Computed values

1. orthorhombic Fe5AlSi4 [P212121], (013) slab: r²SCAN work function Φ 4.64 eV
2. monoclinic Li4Sr3Si2N6 [C2/m]: HSE06 computed band gap 3.21 eV
3. tetragonal Ta4MoC4 [I4/m]: r²SCAN ΔE_f -0.62 eV/atom
4. MnNi2 [I41/amd]: r²SCAN mass density 8.29 g/cc, E_compound − E_competing phases 40 meV/atom, cohesion energy 4.37 eV/atom, density of states at the Fermi energy 0.51 per eV per atom